| Formula | Space group | Case | Method | Formation energy [eV] |
|---|---|---|---|---|
| Ag₇Au₃Sn | P3m1 | neutral point defect Ag_{Au}, 33-atom cell, from the pure elements | r²SCAN | 0.09 |
| BaLi₃O₁₂Ta₄ | Im3̄ | neutral point defect Va_{O}, 40-atom cell, from the pure elements | GGA-PBEsol | 6.61 |